Computed values

Q: What does DFT (r2SCAN) give for an O vacancy with added OH near the interface of nitrided SiO2 on the polar faces of 4H-SiC (0.9 Å into the amorphous SiO2 from interface 1, the Si face, (0001), of 4H-SiC against nitrided SiO2) (remark: one site in one model; one charge is only metastable; a lower structure may be missing; the same calculation in HSE06 missed its lab check)?
A: The transition level above valence band of 4H-SiC (+1/0) is 2.75 eV and the transition level above valence band of 4H-SiC (+1/-1) is 2.61 eV.